We ran rev-vdW-DF2 on tetragonal HfTaIn4 (space group P4/mmm) and found that its enthalpy of formation is 0.00 eV atom⁻¹.